Calculated properties

DFT-r2SCAN gives neutral interstitial N in Pd₅AuCu₂ [I4/mmm] (32-atom cell, from the pure elements) an E_form of 1.8 eV. DFT-PBEsol predicts that Sn substituting for P in Zn4P6N12S [I-43m] (1 in 12) has a total magnetization of the cell of 1 μB and a maximum local spin moment of 0.060 μB. r2SCAN+SOC gives a neutral missing W atom (site 1 of 3) in TaW₇ [P4̄m2] (32-atom cell) a DOS within ~0.4 eV of E_F of 0.574 states/eV per atom. DFT-PBEsol predicts that MgZn₃STe₃ [Pm] has an E_f of -0.6 eV atom⁻¹. DFT-PBEsol predicts that the (100) surface of TaIr2Cu [I4/mmm] (7.9 Å film) (remark: doubtful) has a DOS within ~0.2 eV of E_F of 0.752 states/eV per atom. MACE-MPA-0 (machine-learned potential) gives LaY₃Sb₃Bi [Immm] a volume per atom of 32 Å^3/atom. DFT-r2SCAN predicts that Co₂Pd₃Si₁₀ [Immm] has a volume per atom of 14 Å^3/atom. PET-OMat-S (machine-learned potential) gives Pb₃SnSe₄ [I4/mmm] an E_f of -0.5 eV atom⁻¹. DFT-PBEsol gives Bi at the Si position in Hf₃Si₂ [P4/mbm] (1 in 12) a substitution energy E_sub of 2.5 eV. DFT-PBEsol predicts that a thin film exposing the (110) face of TiNiCuAl (about 8 Å thick, with Ir for the outermost Al) has a mean NN distance of 2.457 angstrom, a distance between the outermost atomic planes of 7.357 angstrom and a substituent–host nearest-neighbor distance in the film of 2.575 angstrom. DFT-r2SCAN gives the (100) surface of Mg₅In [Amm2] (6.5 Å film) a DOS within ~0.2 eV of E_F of 0.525 states/eV per atom. DFT-HSE06 predicts that P at the N position (next to 3 In and 1 Sc) in Sc₂In₃AlN₆ [P31m] (1 in 18) has a calculated widest band gap in the vicinity of the Fermi level of 2.099 eV and a calculated HOMO-LUMO energy gap ΔE_HL of 2.099 eV.